Compound  Symmetry  System  Theory  Remark  E<sub>surf</sub> [J/m2]
Zr5Ge3B  P63/mcm  (11-20) surface  r2SCAN  -  1.87
chalcopyrite silver thiogallate(211)  -  -  r2SCAN  -  0.55
I<sub>4</sub>MnSn(40-1)  No. 12  -  r²SCAN+rVV10  -  0.16
MgIr4B4  P42/n  (130) surface  r2SCAN  -  1.54
MgN<sub>3</sub>Zr<sub>2</sub>(010)  No. 62  -  r2SCAN  -  1.43
Ni5Se8  F-43m  (211) surface, no spin  r²SCAN+rVV10  -  0.68
GaHf<sub>3</sub>N<sub>2</sub>(20-21)  No. 194  -  PBEsol  -  1.94
AgAl3As2Te2  P-4m2  (001) surface  r2SCAN  may be polar  0.85